Computed values

Within r2SCAN with HSE06 band edges, a Hf antisite on the Ca site in monoclinic Hf$_4$CaSr$_3$O$_{12}$ [Pm, monoclinic] is found to have a unpaired electrons (charge +2) of 0.00, a unpaired electrons (charge +1) of 1, a unpaired electrons (charge 0) of 0.00 and a unpaired electrons (charge -1) of 1. A Ca monovacancy in cubic Ca$_3$AsCl$_3$ [Pm$\bar{3}$m, cubic] was studied in r2SCAN+rVV10 with HSE06 band edges (remark: further charges may be stable), where its unpaired electrons (charge -1) equals 1 and its unpaired electrons (charge -2) equals 0.00. A substitutional W impurity at the Ta site in hexagonal Ta$_6$O$_{19}$Te$_2$ [P6$_3$/m, hexagonal] was studied in r2SCAN+rVV10 with HSE06 band edges, where its unpaired electrons (charge +1) equals 0.00, its unpaired electrons (charge 0) equals 1 and its unpaired electrons (charge -1) equals 2. Within r2SCAN with HSE06 band edges, an Al antisite on the Y site in cubic AlYF$_6$ [Fm$\bar{3}$m, cubic] (remark: further charges may be stable) is found to have a unpaired electrons (charge +1) of 1 and a unpaired electrons (charge 0) of 0.00.